Simulation summary

crystal  space group  system  method  remark  result
Ti5IrGa2  I4/mmm  (100) surface, 9.0 Å film  r²SCAN  -  density of states within about 0.2 eV of the Fermi level 1.061 states/eV per atom
Zr5In  Cmmm  (010) surface, 13.6 Å film  HSE06  doubtful: it includes the strain energy of another functional's geometry  surface energy 1.83 J/m2
Nb4Ru5Zn  P4/mmm  (110) surface, 4.4 Å film  HSE06  doubtful  density of states within about 0.2 eV of the Fermi level 0.593 states/eV per atom
Mo2O9Zn3  P2_1/m  Pb_{Mo} defect (site 2 of 2), 1 out of 4  r2SCAN+rVV10  doubtful: it includes the strain energy of another functional's geometry  substitution energy 9.26 eV